InBiSe2 (11-20) in R3m, t_film = 6.3 Å / PBEsol / ionization energy 4.30 eV
Fe5GaP in P4/mmm, Fe-site Mn (Mn_Fe) (12-fold site), 1-in-20 replacement / PBEsol / density of states within about 0.4 eV of the Fermi level 0.822 states/eV per atom / spin polarisation near the Fermi level -54.97 % / net spin moment of the cell 40.53 μB / largest spin moment on one atom 2.652 μB
KLiZnO2 (100) in C2/m, t_film = 9.3 Å / r2SCAN / electron affinity 0.89 eV
Ca3YHf2As6 (010) in C2/m, t_film = 5.9 Å / r²SCAN+SOC / work function 4.45 eV
Co2Pt2PdNi in P4mm / PBEsol / lattice constant a 2.659 Å / lattice constant c 10.87 Å
RbScS2O8 in P-3, neutral H interstitial, 36-atom cell / PBEsol / net spin moment of the cell 1 μB
ScPd3Au3 (10-11) in R-3, t_film = 11.8 Å / r²SCAN+SOC / density of states within about 0.2 eV of the Fermi level 0.419 states/eV per atom
AgInSe2 in R-3m, In-site As (As_In), 1-in-7 replacement / HSE06 / calculated widest gap near the Fermi level 0.798 eV / calculated gap between filled and empty levels 0.798 eV; vs measured: undoped AgInSe2 (chalcopyrite, I-42d): band gap = 1.24 eV (300 K)
MgSnO2 in Pmm2, isolated sheet, 2 layers thick / rVV10 / calculated band gap 1.72 eV
WPd4 in I4/m / EAM (force field) / elastic constant C44 58.98 GPa / Poisson's ratio (Hill average) 0.397 / longitudinal speed of sound in a polycrystal 3.980 km/s / transverse speed of sound in a polycrystal 1.647 km/s / elastic Debye temperature 222.3 K
Sr3ZnTa2O9 in P-3m1 / HSE06 / calculated band gap 4.97 eV
NbCoTe2 in P3m1 / LDA / hole mass (harmonic mean over directions) 0.954 m_e
PdAgF4 in P21/c / HSE03 / density of states within about 0.4 eV of the Fermi level 0.187 states/eV per atom
MoSi2-type Ti2Pd in I4/mmm, Ti-site Hf (Hf_Ti), 1-in-18 replacement / HSE12s / density of states within about 0.4 eV of the Fermi level 0.545 states/eV per atom
chalcopyrite CuAlS2 in I-42d, Al-site Fe (Fe_Al), 1-in-8 replacement / TM (remark: doubtful: it includes the strain energy of another functional's geometry) / substitution energy 2.21 eV
H3CdSI3 in P1, isolated sheet, thickness 1 layer / GAM (remark: doubtful) / ionization energy 5.74 eV
Ga5PAs3Sb (010) in Cm, t_film = 4.0 Å / r2SCAN / surface energy 0.54 J/m²
Cd3Se2Te in I-4m2, neutral Se vacancy, 30-atom cell / r²SCAN0 / calculated widest gap near the Fermi level 2.774 eV / calculated gap between filled and empty levels 2.774 eV
SrLa2Ag2Al7 in C2/m, neutral missing Al atom (v_Al) (6-fold site), 36-atom cell, chemical potentials of the pure elements / PBEsol / formation energy 2.14 eV
Nb2Mo3S7Se3, neutral Nb-on-Se antisite (Nb_Se) (site 2 of 3) in a sheet, 30-atom cell, chemical potentials of the pure elements / LDA (remark: doubtful: it includes the strain energy of another functional's geometry) / formation energy 3.39 eV
TaIr in Pmma, Ir-site Ge (Ge_Ir) (site 1 of 2), 1-in-12 replacement / r2SCAN / lattice constant a 13.80 Å / lattice constant b 2.855 Å / lattice constant c 4.829 Å / mean distance from the doped site to its 12 nearest neighbours 2.828 Å / change in volume per atom -0.043 %
cubic elpasolite Cs2KInCl6 (110), t_film = 15.4 Å / mTASK / electron affinity 1.54 eV
LiAuBr2 in R-3m / PBEsol / electron effective mass 0.40 electron masses
La2SnO5 (010) in Pbam, t_film = 9.7 Å / r2SCAN / electron affinity 1.61 eV